DFT results

[r2SCAN meta-GGA] Pd2Th3O8 (I4/mmm): ΔEf = -3.00 eV/atom
[r²SCAN+U] lanthanum zinc cobalt oxide (La2ZnCoO6) (R-3, No. 148): maximum magnetic moment on an individual atom = 1.07 Bohr magnetons, magnetization = 0.00 T, ferromagnetic stabilization energy relative to the lowest competing magnetic order = -3 meV per magnetic atom
[DFT (PBE)] KMnSe2 (C2/c): net magnetic moment μ = 0.00 μ_B/atom
[r²SCAN+rVV10] Bi4 O5 Te1 (C2/m, No. 12): net magnetic moment μ = 0.00 μ_B/atom
[DFT (PBE)] chromium titanium nitride (CrTiN2) (P4/mmm, No. 123): ΔEf = -1.08 eV/atom
[r2SCAN meta-GGA] Li2NiRhO4 (P2/m): ΔEf = -1.50 eV/atom
[r2SCAN meta-GGA] ScNiSi2 (Cmcm): ΔEf = -0.67 eV/atom
[r2SCAN meta-GGA] rubidium bismuth bromide (Rb3Bi2Br9) (P1, No. 1): net magnetic moment μ = 0.00 μ_B/atom
[r2SCAN meta-GGA] barium titanium vanadium oxide (Ba2TiVO6) (I4mm, No. 107): bulk modulus K = 129 GPa
[DFT (PBE)] B2 F7 K1 (P2_12_12, No. 18): ΔEf = -2.94 eV/atom
[r2SCAN meta-GGA] titanium beryllium carbide (Ti3BeC) (Pm-3m, No. 221): cell volume per atom = 13.8 Å³ per atom
[r²SCAN+U] V4Si2O11 (P-1) (remark: the magnetic order is undecided): maximum magnetic moment on an individual atom = 1.47 Bohr magnetons, magnetization = 0.00 T, ferromagnetic stabilization energy relative to the lowest competing magnetic order = -1 meV per magnetic atom